Calculated properties

Formula & Symmetry & System & Theory & Result \\
\hline
Ba4O10Zr3 & I4/mmm & - & an optimally tuned hybrid (PBE-based) & tuned short-range Hartree–Fock exchange fraction 24.1 %; spread of the Wannier function used for tuning 1.74 Å² \\
CuAu-I ordered In0.5Ga0.5As & P-4m2 & - & perturbation theory (r2SCAN) & ion-clamped dielectric constant passed to AMSET 12.6 \\
ordered Cd0.125Zn0.875Se & F-43m & - & r2SCAN with independent particles and HSE06's gap, at long wavelengths & static birefringence Δn (IPA) 0.000; static refractive index in the independent-particle approximation 2.47 \\
CuPdS3Sb & P212121 & temperature: 600, carriers: holes, doping: 19 & phonons at Γ and the response to a field (r2SCAN+rVV10) & DC dielectric constant specified in the AMSET settings 25.3; ħω_po 15 meV \\
La3OZn & Imma & - & r2SCAN & magnetization M 0.00 μ_B/atom \\
MoPd3 & R-3m & - & r2SCAN & modulus of elasticity in shear 54 GPa; modulus of elasticity in tension 150 GPa \\
GaInO7Zn4 (11-22) & P63/mmc & - & r2SCAN & γ_surf 1.27 J/m² \\
CuAs & P63/mmc & (20-21) surface & r2SCAN & γ_surf 0.59 J/m² \\